Simulation summary

Q: What does r2SCAN+rVV10 give for SnGe3O6 (R3)?
A: The density is 5.077 g/cm³, the average distance from each atom to its closest neighbor is 1.936 angstrom, the unit-cell edge length a is 5.042 angstrom, the length of lattice vector c is 19.28 angstrom, the average distance from Sn to its 3 nearest neighbors is 2.050 angstrom and the average distance from Ge to its 3 nearest neighbors is 1.954 angstrom.